First-principles data

PBEsol on r²SCAN+rVV10 geometries gives a polar o-phase (Pca21) Hf0.5Zr0.5O2 (001) film with 4 layers of metal ions and vacuum on both sides (polar direction c, Hf/Zr/Hf/Zr plane sequence, 1×2 slab cell, O²⁻ addition (positive face) and removal (negative face), 1 of each per 53 Å² cell) (remark: not checked against measurements; it may have no barrier to the lower form; only metastable) a γ_surf (mean of both faces) of 1.86 J/m^2, an E_rel (reference: bulk monoclinic P21/c) of 822.7 meV per cation and a vacuum level difference between the polar faces (positive minus negative) of 0.66 eV.
r²SCAN on r²SCAN+rVV10 geometries gives a free-standing (101) slab of nonpolar orthorhombic (Pbcn) HfO2 with 8 cation layers (Miller indices referred to a 4.9 × 5.7 × 5.2 Å cell, 3 H2O adsorbed per 41 Å² surface cell on each side) (remark: the same calculation in r2SCAN+rVV10 missed its lab check) a γ_surf (mean of both faces, relative to the crystal and free H2O at 0 K) of -0.12 J/m^2 and a mean H2O uptake energy per molecule, relative to the adsorbate-free film (negative if downhill) of -1.568 eV.
PBEsol on r²SCAN+rVV10 geometries predicts that an unsupported (100) nanosheet comprising 6 cationic layers of antipolar Pbca-ZrO2 (Miller indices referred to a 10.1 × 5.3 × 5.1 Å cell, under -1.5% biaxial strain, clean surfaces) (remark: not checked against measurements) has a γ_surf (mean of both faces, relative to the equally strained crystal) of 1.81 J/m^2, an energy difference ΔE relative to the undeformed monoclinic (P21/c) bulk crystal of 542.1 meV per cation, a parent-crystal energy at the film's strain, referenced to the bulk monoclinic P21/c phase at zero strain of 53.8 meV per cation and an abs. face-to-face vacuum-level offset of 0.00 eV.